Q: What does PBEsol give for the (11-20) surface plane of SnGeSTe [R3m] (6.2 Å thin film)?
A: The average nearest-neighbour interatomic distance is 2.565 Å, the slab thickness between the outermost nuclei is 4.254 Å and the minimum interatomic distance is 2.444 Å.